First-principles data

* one H substituting for O in amorphous In-Ga-Zn oxide (In:Ga:Zn = 5:1:3), mean over sites, Fermi level at the conduction band minimum, against ½O2 and ½H2: DD-PBE0 (remark: a learned potential made the glass; not checked against measurements) defect formation energy, q = +1 3.19 eV
* decomposition of surface-bound C2H6 to 2 surface-bound CH3 fragments on hafnium/nitrogen-terminated HfN(100): r2SCAN+rVV10//rev-vdW-DF2 (remark: the same calculation in rev-vdW-DF2 missed its lab check; the program warned about an electronic state) E_TS − E_IS, with the adsorbed reactant as initial state 2.24 eV, saddle-point energy with respect to the gaseous reactant 1.84 eV